First-principles data

PBE run on ScInO₃ (#155), neutral missing indium atom, calculated in a cell of 40 atoms finished: cell spin magnetic moment = 3 μ_B, largest local spin magnetic moment μ_spin = 0.477 μ_B
PBEsol run on Ga₅AlAs₆ (#156), neutral missing aluminum atom, calculated in a cell of 48 atoms (remark: doubtful: the moment doesn't fit the electron count, so bands are partly filled on this k-mesh) finished: cell spin magnetic moment = 0.558 μ_B, largest local spin magnetic moment μ_spin = 0.065 μ_B
PBEsol run on BaSi₆N₈O (#44), neutral missing silicon atom (next to 4 N), calculated in a cell of 32 atoms finished: cell spin magnetic moment = 4 μ_B
rVV10 run on Mo₂SBr₂ (#63), tellurium substitutional on bromine (2-fold site), on 1 of 12 sublattice sites (remark: doubtful: the moment doesn't fit the electron count, so bands are partly filled on this k-mesh) finished: cell spin magnetic moment = 0.746 μ_B, largest local spin magnetic moment μ_spin = 0.213 μ_B
PBEsol run on ScInSi₂O₇ (#5), nitrogen substitutional on oxygen (site 3 of 4), x_N = 4.76% finished: cell spin magnetic moment = 1 μ_B, largest local spin magnetic moment μ_spin = 0.501 μ_B
LDA run on Ti₃VSi₄ (#47), manganese substitutional on titanium (site 2 of 3), x_Mn = 16.7% (remark: doubtful) finished: cell spin magnetic moment = 0.986 μ_B
PBEsol run on InN (#216), neutral missing indium atom, calculated in a cell of 32 atoms finished: cell spin magnetic moment = 3.073 μ_B, largest local spin magnetic moment μ_spin = 0.496 μ_B
r2SCAN+D4 run on In₃Al₂P₂As₃ (#8), neutral missing aluminum atom (site 2 of 2), calculated in a cell of 30 atoms (remark: doubtful: the moment doesn't fit the electron count, so bands are partly filled on this k-mesh) finished: cell spin magnetic moment = 1.667 μ_B, largest local spin magnetic moment μ_spin = 0.260 μ_B
LDA run on CuInSn2P4 (I-4), neutral Sn vacancy (site 1 of 2), 32-atom cell finished: cell spin magnetic moment = 0.015 μ_B, largest local spin magnetic moment μ_spin = 0.001 μ_B
optB88-vdW run on WMoSe2Te2 (P3m1), Bi substituting for Te (next to 3 W), 1 in 8 (remark: doubtful) finished: cell spin magnetic moment = 0.000 μ_B, largest local spin magnetic moment μ_spin = 0.000 μ_B
LDA run on K₂PtH₆ (#225), neutral missing potassium atom, calculated in a cell of 36 atoms finished: cell spin magnetic moment = 1 μ_B, largest local spin magnetic moment μ_spin = 0.022 μ_B
PBE run on Ca₂NCl (#166), silicon substitutional on nitrogen, on 1 of 7 sublattice sites finished: cell spin magnetic moment = 1 μ_B, largest local spin magnetic moment μ_spin = 0.621 μ_B